DFT results

Formula	Space group	System	Functional	Remark	Result
AlAg	P63/m, no. 176	-	OFR2	doubtful	density of states within about 0.4 eV of the Fermi level 0.193 states/eV per atom
Ba4PoI4	C2/m	(110) surface, 9.2 Å film	GGA-PBEsol	-	density of states within about 0.2 eV of the Fermi level 0.683 states/eV per atom
RhCoF6 (11-20) surface	R-3, no. 148	12.4 Å thin film	r²SCAN	doubtful: the reference from which the result counts may be unsound	surface energy 0.8 J/m2
monoclinic zinc molybdenum oxide	-	Ru_{Zn}, 1/4 substitution	r²SCAN	-	lattice constant a 4.647 Å; lattice constant b 5.717 Å; lattice constant c 4.903 Å; mean distance from the doped site to its 6 nearest neighbours 2.037 Å; change in volume per atom -0.395 %